Computed values

| formula | system | method | elastic strain energy [meV per atom] | uniaxial tensile stress (negative in compression) [GPa] |
|---|---|---|---|---|
| h-BN | +3% [1-100] uniaxial strain, lateral dimensions fixed | DFT (LDA) | 20.56 | 26.18 |